Zr2MoRu3Si3 (space group Amm2), +1.5% biaxial strain in the (001) plane by PET-OMAD-S (machine-learned potential) → volume 15.2 Å³/atom